Calculated properties

When the (11-20) surface of CdZn4S5 (R3m) (7.7 Å film) is calculated with DFT (PBEsol), the average nearest-neighbour interatomic distance is 2.289 Å, the distance between the top and bottom atomic planes of the slab is 6.650 Å and the shortest interatomic distance is 2.247 Å. When a Mn₃Sn(0001) slab (P6₃/mmc, no. 194) (thickness t = 4.2 Å) is calculated with MACE-MPA-0 (machine-learned potential), the E_surf is 1.15 J/m2. We ran revTPSS on a rutile SnO₂(0 0 1) slab (thickness t = 8.0 Å) and found that its E_vac − E_CBM is 5.70 eV. Measurements on SnO2 (P42/mnm) find an electron affinity of 4.45 eV. When an atomically thin sheet of BiSb₃Se₄Te₂ (Pm, no. 6) (2-layer-thick film) is calculated with PBE+D3(BJ), the CBM effective mass is 0.10 m0. We ran HSE06@PBE on a neutral aluminum-on-gallium antisite (site 1 of 6) in Ga₆AlAs₇ (Cm, no. 8) (calculated in a cell of 42 atoms) and found that its calculated largest E_g near the Fermi energy is 1.430 eV and its calculated energy gap between occupied and unoccupied states is 1.430 eV. We ran DFT (PBEsol) on an In₂AlAs₂Sb(0 1 0) slab (Imm2, no. 44) (thickness t = 8.6 Å) and found that its E_surf is 0.57 J/m2. We ran DFT (PBE) on the (11-20) surface of AgCrTe2 (R3m) (4.1 Å film) and found that its net magnetization is 0.75 μ_B/atom. We ran DFT (r2SCAN) on Y₃Sb₂As (Immm, no. 71) and found that its average DOS within approximately ±0.4 eV of the Fermi level is 0.120 states/eV per atom.